Simulation summary

CdAs2O6 (P321) / r2SCAN+rVV10 / calculated Eg 1.32 eV
HfNa2Te3 (C2/c) / G0W0 with spin-orbit coupling / calculated Eg 1.72 eV